DFT results

| compound | space group | case | functional | remark | result |
|---|---|---|---|---|---|
| Sc2AlN | P6_3/mmc, hexagonal | - | HSE06 | - | density of states within about 0.4 eV of the Fermi energy 0.413 states/eV per atom |
| TiCu4ZnAl2 | P4/mmm, tetragonal | V_Cu[0], 32-atom simulation cell | vdW-DF2 | - | density of states within about 0.4 eV of the Fermi energy 0.438 states/eV per atom |
| tantalum digermanide | Fmmm, orthorhombic | - | r2SCAN | - | density of states within about 0.4 eV of the Fermi energy 0.262 states/eV per atom |
| Sc2AsSb | P4/mmm, tetragonal | Bi_As, 1 in every 8 substituted | HSE06 | - | density of states within about 0.4 eV of the Fermi energy 0.106 states/eV per atom |
| Ca3LaAl8 | R3m, rhombohedral | V_Al[0] (site 2 of 4), 48-atom simulation cell | vdW-DF-cx | - | density of states within about 0.4 eV of the Fermi energy 0.535 states/eV per atom |
| Sr3OsO6 | P-1, triclinic | - | PBEsol | - | density of states within about 0.4 eV of the Fermi energy 0.390 states/eV per atom; spin polarisation of the electronic states near the Fermi level 64.83 %; largest single-site spin moment (m_max) 0.975 μ_B |
| TiW7 | P-4m2, tetragonal | - | mBEEF | - | density of states within about 0.4 eV of the Fermi energy 0.651 states/eV per atom |
| Pd4CuIn3 | P4/mmm, tetragonal | - | LDA | - | density of states within about 0.4 eV of the Fermi energy 0.349 states/eV per atom |
| SnGeTe3 | Ima2, orthorhombic | In_Sn, 1 in every 6 substituted | HSE06 | - | density of states within about 0.4 eV of the Fermi energy 0.214 states/eV per atom |
| Fe2Ga2S5 | P6_3/mmc, hexagonal | - | rVV10 | not the ground state | density of states within about 0.4 eV of the Fermi energy 0.751 states/eV per atom; spin polarisation of the electronic states near the Fermi level -47.75 %; largest single-site spin moment (m_max) 2.983 μ_B |
| B20 PtAl | P213 | Zn substituting for Pt, 1 in 16 | r2SCAN | - | density of states within about 0.4 eV of the Fermi energy 0.125 states/eV per atom |
| Li2UN2 | P-3m1, trigonal | V_U[0], 30-atom simulation cell | PBEsol | - | density of states within about 0.4 eV of the Fermi energy 0.654 states/eV per atom; spin polarisation of the electronic states near the Fermi level 48.77 %; total spin moment ms of the cell 5.893 μ_B; largest single-site spin moment (m_max) 1.360 μ_B |
| CrFe2Ni5 | I4/mmm, tetragonal | Fe_Cr[0], 32-atom simulation cell | r2SCAN | - | density of states within about 0.4 eV of the Fermi energy 0.818 states/eV per atom; spin polarisation of the electronic states near the Fermi level -15.40 %; total spin moment ms of the cell 46.01 μ_B; largest single-site spin moment (m_max) 2.936 μ_B |
| corundum-type titanium(III) oxide | - | Sn_Ti, 1 in every 16 substituted | r2SCAN | doubtful: the average over energy may be far from the value at the Fermi level itself, and can even change the other way | density of states within about 0.4 eV of the Fermi energy 0.450 states/eV per atom |
| L12 TiIr3 | Pm-3m | Cr substituting for Ti, 1 in 8 | r2SCAN+rVV10 | - | density of states within about 0.4 eV of the Fermi energy 0.634 states/eV per atom |
| Nb4InGaB2 | P-6m2, hexagonal | - | r2SCAN+D3(BJ)-ATM | - | density of states within about 0.4 eV of the Fermi energy 0.308 states/eV per atom |